Simulation summary

compound  symmetry  case  method  remark  result  lab value
Ba₁₂Lu₂₃AuO₄₈  #1  -  HSE06  -  theoretical band gap 2.9 eV  -
Tl₆W₂TeO₁₈  #150  -  r²SCAN+rVV10  -  bulk modulus 141 GPa  -
MnCrHfO₇  #147  -  r²SCAN  -  largest atomic moment 2.50 μB; magnetisation 0.00 T; lead of parallel spins over the best other order -1 meV per magnetic atom  -
ordered Zn₂Be₃Ge₁.₅Si₃.₅N₁₀  #6  -  HSE06  -  theoretical least direct gap 4.70 eV; density 4.50 g/cm³; energy above competing phases 50 meV/atom  -
CsMnSe2  C2/c  -  r²SCAN+rVV10  -  elongation of the equilibrium shape 2.87; flatness of the equilibrium shape 1.1; share of the equilibrium shape on its main form of face 37 %; mean surface energy of the equilibrium shape 0.26 J/m²; formation energy of a 5 nm particle -0.998 eV per atom; sphericity of the equilibrium shape 0.80  -
Ba₂Pb₄(OH)₂S₅  #5  -  vdW-DF3-opt2  -  formation energy -1.2 eV per atom  -
KHf5Se8  C2/m  -  r²SCAN  -  bulk modulus 52 GPa  -
famatinite Cu₃SbS₄  -  -  r²SCAN  -  density 4.72 g/cm³; energy above competing phases 15 meV/atom; cohesive energy 3.57 eV/atom; states at Fermi level 0.12 per eV per atom  density = 4.687 g/cm³ (famatinite, 299 K, X-ray density)
Mo₃NiB₃ (130) surface  #63  spin-restricted  r²SCAN  -  work function 4.8 eV  -
NaMgAl₃N₄  #2  -  HSE06  -  theoretical band gap 3.9 eV  -
AlSi3C3N  P3m1  (01-12) surface  r²SCAN  may be polar  surface energy 3.2 J/m²  -
K₂PdTe₂  #71  -  DD-r²SCANH with spin-orbit coupling  -  theoretical band gap 1.1 eV  -
CuPd₇S₈  #6  -  r²SCAN  -  bulk modulus 119 GPa  -
Co4GeP3  P21/m  -  r²SCAN  the magnetic order is undecided  net magnetic moment 0.1 μB per atom  -
ordered Ba₀.₅Ca₀.₅O₂  #12  -  HSE06  -  theoretical band gap 4.1 eV  -
CsSc₉Te₁₂  #162  -  r²SCAN+rVV10  -  formation energy -1.4 eV per atom  -